{"compound": "cubic Mo", "space_group": "Im-3m", "system": "F-N pair (F off-centre on a vacant Mo site and interstitial N), 108-site supercell, F–N distance 2.76 Å, 2 shared host neighbors, F coordinated by 5 Mo and N by 4 Mo", "method": "DFT (r2SCAN)", "minimum N-Mo distance [Å]": 1.92}